Q: What does r2SCAN with HSE06's shift give for SiBON glass (27.4 at.% Si, 8.7 at.% B, 56.3 at.% O and 7.7 at.% N) (remark: a learned potential made the glass)?
A: The theoretical band gap energy by the Tauc method is 6.19 eV and the n (λ = 633 nm) is 1.504.